Computed values

When Ti$_3$Nb$_2$C$_4$ [C2/m] is calculated with DFT (r2SCAN), the theoretical band gap is 0.0 eV.
When LaRh$_6$In$_5$ [Cmmm] is calculated with DFT (r2SCAN), the lattice constant a is 4.542 Å, the lattice constant b is 13.67 Å and the lattice constant c is 6.754 Å.
We ran hybrid DFT (HSE06) on the (11-20) surface plane of CsLaTe$_2$ [R3m] (slab thickness = 11.7 Å) and found that its surface energy is 0.4 J/m².
We ran DFT (r2SCAN) on tellurium substituting for iodine (Te$_{\mathrm{I}}$) in a sheet of RhClI$_2$ (sublattice concentration 1/16) and found that its substitution energy is 0.7 eV.
We ran r2SCAN+D3(BJ) on ZrTaSnSe6 [Cm] and found that its lattice constant a is 19.80 Å, its lattice constant b is 3.686 Å, its lattice constant c is 6.152 Å, its density is 6.395 g/cm³, its mean distance to the nearest neighbour is 2.629 Å and its β of the conventional cell is 90.53 °.
We ran r2SCAN+D3(BJ) on the (11-20) surface plane of SrBeAsH [P3m1] (slab thickness = 7.9 Å) and found that its surface energy is 1.0 J/m².
We ran DFT (r2SCAN) on a film with its surfaces parallel to the (110) planes of Ti$_2$WRh (t ≈ 9 Å, outermost Ti atoms replaced with Hf) and found that its work function is 4.4 eV.
When tin substituting for copper (Sn$_{\mathrm{Cu}}$) in chalcopyrite CuGaS$_2$ (sublattice concentration 1/8) is calculated with DFT (PBEsol), the substitution energy is 2.6 eV.
When cobalt substituting for silicon (Co$_{\mathrm{Si}}$) (site 3 of 7) in Sn$_5$Si$_7$ [Pmm2] (sublattice concentration 1/14) is calculated with DFT (PBEsol) (remark: doubtful), the net spin moment of the cell is 0.120 μB and the largest spin moment on one atom is 0.088 μB.
We ran SOGGA11-X on Gd substituting for La in MgLa2GeO6 [R-3] (1 in 6) and found that its net spin moment of the cell is 7 μB and its largest spin moment on one atom is 6.892 μB.
When zirconium substituting for tantalum (Zr$_{\mathrm{Ta}}$) (site 5 of 5) in Ta$_5$C$_2$N$_3$ [Cm] (sublattice concentration 1/15) is calculated with r2SCAN-L, the density of states within about 0.4 eV of the Fermi level is 0.485 states/eV per atom.
We ran DFT (PBEsol) on the (101) surface plane of YHf$_4$Ru$_5$ [P4/mmm] (slab thickness = 12.7 Å) and found that its surface energy is 2.8 J/m².
When Al$_6$SO$_2$Se$_6$ [Imm2] is calculated with DFT (PBEsol), the volume is 23 Å³ per atom.
We ran r2SCAN+D3(BJ) on K$_2$BaCuN$_6$O$_{12}$ [Fmmm] and found that its largest spin moment on one atom is 0.554 μB.
We ran DFT (r2SCAN) on La substituting for Ba in Ba3NiO4 [R-3c] (1 in 12) and found that its net spin moment of the cell is 7 μB and its largest spin moment on one atom is 1.396 μB.
When Y$_{25}$Sb$_5$Se$_{18}$Cl$_2$ [C2] (near configuration) is calculated with hybrid DFT (HSE06) (remark: doubtful: it includes the strain energy of another functional's geometry), the interaction energy of the pair (negative for attraction) is -0.207 eV.